{"formula": "O₂ on the chlorinated rutile TiO₂(110) surface carrying 2.6 terminal and 2.6 bridging Cl atoms per nm²", "case": "adsorbed without dissociation, 0.87/nm²", "xc": "rev-vdW-DF2//r2SCAN+rVV10", "remark": "not checked against measurements; depends on the slab's thickness", "E_ad (negative values indicate attraction to the surface) [eV]": -0.16}
{"formula": "polar orthorhombic (Pca21) HfO2 with La on 12.5% of the cation sites, Ce on 6.25% of the cation sites and compensating vacancies on 3.12% of the O sites", "case": "stress-free, one quasi-random Hf26La4Ce2O62 cell", "xc": "LDA", "remark": "not checked against measurements; the polar phase is strongly distorted", "mean electronic dielectric constant": 5.29}
{"formula": "the reaction acac* + HCOOH* → Hacac* + HCOO* on Ir(111)", "case": "Hacac: acetylacetone (enol), acac: acetylacetonate", "xc": "harmonic transition-state theory on optB88-vdW//rev-vdW-DF2", "remark": "the same calculation in rev-vdW-DF2 missed its lab check on barriers", "log₁₀(k_1/s⁻¹), forward step, per site with θ = 1 for each adsorbed reactant, T = 200 °C": 12.5, "log₁₀(k_1/s⁻¹), forward step, per site with θ = 1 for each adsorbed reactant, T = 300 °C": 12.5, "log₁₀(k_1/s⁻¹), forward step, per site with θ = 1 for each adsorbed reactant, T = 400 °C": 12.5, "log10(k_rev/s⁻¹) at 300 °C, per site at unit coverages": 9.1}
{"formula": "amorphous In-Zn mixed oxide with a molar In-to-Zn ratio of 1:1", "case": "In atom (bonded to 6 O at 2.11 to 2.47 Å), undefected host, quenched structure no. 3", "xc": "LAK on r2SCAN geometries", "remark": "such values missed their lab check, which had only other elements; a learned potential made the glass", "¹¹⁵In quadrupolar coupling constant C_Q [MHz]": 102}
{"formula": "clean CoSi₂(111) surface with Si–Co–Si trilayer termination", "case": "C atom (bonded to 3 C and N) of intact adsorbed tBuNH2, adsorbate coverage of 0.91 per nm²", "xc": "r2SCAN on r2SCAN+rVV10 geometries", "Q_Bader of C (ground state) [e]": 0.33, "atoms-in-molecules (AIM) charge on C with the core vacancy present and its charge counted [e]": -0.74, "adsorbate Bader electron gain in the core-hole state (overstates charge transfer)": 0.34}
{"formula": "single aluminum atom adsorbed on the Al/Zr-terminated (100) facet of Al₃Zr in the L12 phase", "case": "ideal surface with the energetically preferred termination", "xc": "RPBE", "remark": "the same calculation in r2SCAN missed its lab check on pure metals' adatoms", "energy barrier to migration [eV]": 0.34, "effective diffusion barrier, formation energy plus migration barrier, stoichiometric crystal at 300 °C [eV]": 1.32}
{"formula": "reaction Ni(CH2CHCH2)2(g) + Si2H6(g) → NiSi2(s) + CH3CHCH2(g) + CH2CCH2(g) + 3 H2(g)", "xc": "ωB97M-V with measured sublimation enthalpies and rev-vdW-DF2's formation energy of the solid", "remark": "this method missed its lab check", "ΔH_r at 298 K [eV]": -2.07}
{"formula": "V_O near the HfO₂/Si(001) interface", "case": "3.8 Å into the amorphous HfO₂ film, measured from interface 1 (top (001) surface of Si in contact with HfO₂), site with 4-fold coordination to Hf", "xc": "HSE06", "remark": "one site in one model; one charge is only metastable; not converged with the cell's size; a lower structure may be missing; this method missed its lab check; includes rebonding", "optical (vertical) transition level ε_opt(+1→+2) above the valence band edge of Si [eV]": 0.57, "E(q = +2, geometry of q = +1) − E(q = +2, relaxed geometry) [eV]": 1.45, "ΔQ between the relaxed geometries of charge states +2 and +1 [amu^½ Å]": 6.0}